Calculated properties

* B1 NY, silver on the yttrium site (Ag_Y), substituted fraction x = 1/16: HSE (remark: doubtful) calculated max. energy gap near EF 0.945 eV, total magnetization of the cell 0.250 μ_B, maximum atom-resolved spin moment 0.020 μ_B [measured: undoped NY (Fm-3m): band gap 1.5 eV]